DFT results

## clean NiAl(110) surface, surface Ni atom (bonded to 6 Al and 3 Ni, and to N of the adsorbate; 0.1 Å below the adsorbate-free surface's top heavy atom) beside intact adsorbed N2O, 1.08 nm⁻² coverage
r2SCAN+rVV10 results
remark: at best metastable, as a reacted form is lower
shortest bond length Ni-Al: 2.36 Å
longest bond length Ni-Al: 2.73 Å
shortest bond length Ni-Ni: 2.72 Å
longest bond length Ni-Ni: 2.82 Å
bond length Ni-N (to the adsorbate): 1.92 Å